[PBE+D3(BJ)] In3Ga3P2Sb4 in P2, neutral In-on-P antisite (site 2 of 2), 24-atom cell, from the pure elements (remark: doubtful: it includes the strain energy of another functional's geometry): defect formation enthalpy ΔHf = 0.98 eV
[r2SCAN+D3(BJ)] SnSi2GeO8 in P1, neutral missing oxygen atom (site 2 of 8), 24-atom cell, from the pure elements (remark: doubtful: it includes the strain energy of another functional's geometry): defect formation enthalpy ΔHf = 3.89 eV
[DFT-PBEsol] CdHgPI in Pmm2, neutral I vacancy, 32-atom cell, from the pure elements: defect formation enthalpy ΔHf = 2.77 eV
[rVV10] AsSbSe3 in Pnma, neutral antisite selenium on the antimony sublattice, 40-atom cell, from the pure elements: defect formation enthalpy ΔHf = 1.47 eV
[DFT-PBEsol] tungsten trioxide in Pm-3m, neutral missing oxygen atom, 32-atom cell, O-rich (remark: doubtful: it includes the strain energy of another functional's geometry): defect formation enthalpy ΔHf = 3.52 eV
[rev-vdW-DF2] Ta3AlC2 MAX phase, neutral missing tantalum atom (3-fold site), 48-atom cell, from the pure elements (remark: doubtful: it includes the strain energy of another functional's geometry): defect formation enthalpy ΔHf = 3.65 eV
[DFT-PBEsol] Ge3Si in R3m, neutral Si-on-Ge antisite (next to 3 Ge and 1 Si), 28-atom cell, Ge-rich: defect formation enthalpy ΔHf = -0.05 eV
[DFT (LDA)] GaAs in R-3m, neutral Ga vacancy, 28-atom cell, As-rich (remark: doubtful: it includes the strain energy of another functional's geometry): defect formation enthalpy ΔHf = 2.05 eV
[PBE+D3(BJ)] AgAl3 in C2/m, neutral missing aluminum atom (next to 3 Ag and 9 Al), 36-atom cell, Ag-rich (remark: doubtful: it includes the strain energy of another functional's geometry): defect formation enthalpy ΔHf = 0.90 eV
[DFT-PBEsol] GaAlO3 in R3c, neutral missing gallium atom, 40-atom cell, from the pure elements: defect formation enthalpy ΔHf = 9.09 eV
[MACE-MPA-0+D3(BJ) (machine-learned potential)] In2Al3As2Sb3 in Cm, neutral antisite arsenic on the indium sublattice (next to 4 Sb), 30-atom cell, from the pure elements: defect formation enthalpy ΔHf = 0.88 eV
[DFT-PBEsol] GeSb2STe3, neutral Sb-on-S antisite in a sheet, 28-atom cell, from the pure elements: defect formation enthalpy ΔHf = 1.15 eV
[DFT (LDA)] Sn5Si7 in P1, neutral Si vacancy (site 1 of 7), 24-atom cell, Sn-rich (remark: doubtful: it includes the strain energy of another functional's geometry): defect formation enthalpy ΔHf = 1.03 eV
[DFT-PBE] In3NPAs in P3m1, neutral missing nitrogen atom, 24-atom cell, from the pure elements: defect formation enthalpy ΔHf = -0.15 eV
[DFT-PBE] ordered Cd0.25Zn0.75S in P3m1, neutral missing cadmium atom, 32-atom cell, from the pure elements (remark: doubtful: it includes the strain energy of another functional's geometry): defect formation enthalpy ΔHf = 2.89 eV
[DFT-PBEsol] Ga4AsN3 in P-43m, neutral As vacancy, 32-atom cell, from the pure elements: defect formation enthalpy ΔHf = 0.78 eV
[RPBE] ordered Ga0.5Al0.5P in Pm, neutral missing gallium atom (site 3 of 3), 24-atom cell, from the pure elements (remark: doubtful: it includes the strain energy of another functional's geometry): defect formation enthalpy ΔHf = 3.97 eV
[DFT-PBEsol] Ti2Mo2CN in I-4m2, neutral missing nitrogen atom, 30-atom cell, from the pure elements: defect formation enthalpy ΔHf = 3.45 eV
[DFT-PBE] Sn3Ge4Si5 in P3m1, neutral antisite silicon on the germanium sublattice (site 2 of 4), 36-atom cell, from the pure elements: defect formation enthalpy ΔHf = 0.09 eV
[BLYP] SrFe2HfO6 in R3, neutral missing strontium atom, 40-atom cell, from the pure elements (remark: doubtful: it includes the strain energy of another functional's geometry): defect formation enthalpy ΔHf = 6.59 eV
[DFT (LDA)] 2H-silicon carbide in P6_3mc, neutral missing carbon atom, under -0.75% of biaxial strain in the (0001) plane, 48-atom cell, Si-rich (remark: doubtful: it includes the strain energy of another functional's geometry): defect formation enthalpy ΔHf = 4.34 eV
[BLYP] beta-silicon nitride in P6_3/m, neutral silicon self-interstitial, 28-atom cell, N-rich (remark: doubtful: it includes the strain energy of another functional's geometry): defect formation enthalpy ΔHf = 9.81 eV
[LAK] Mg5CdO6 in C2/m, neutral missing magnesium atom (site 2 of 3), 36-atom cell, from the pure elements (remark: doubtful: it includes the strain energy of another functional's geometry): defect formation enthalpy ΔHf = 8.18 eV
[SevenNet-0 (machine-learned potential)] ordered Ge2.5Si0.5N4 in I-4, neutral copper at an interstitial site, 28-atom cell, from the pure elements: defect formation enthalpy ΔHf = 4.07 eV